r2SCAN on r2SCAN+rVV10 geometries run on Si in place of Hf at the 180° domain wall on (010) in polar orthorhombic (Pca21) Hf0.5Zr0.5O2, with the tetragonal pattern kept and the polar layers in register, cations ordered in planes that alternate along c, at +1% biaxial strain across the polar axis, charge 0, defect at (0, 0, 0) of the non-polar parent's cell, one defect per 53 Å² of wall (remark: not checked against measurements; the defect partly reverses its neighbours) finished: size of its energy difference between the two domains = 0.001 eV